| Compound | System | Method | Remark | 0 K bond dissociation energy [eV] |
|---|---|---|---|---|
| gas-phase dissociation CoCl2(tmeda) → CoCl(tmeda) + Cl | tmeda: tetramethylethylenediamine | ωB97M-V//ωB97X-D3(BJ) | not checked against measurements | 4.29 |
| gas-phase GaOBr fragmenting into GaO and atomic bromine | - | r²SCAN-D4//ωB97X-D3(BJ) | not checked against measurements | 3.19 |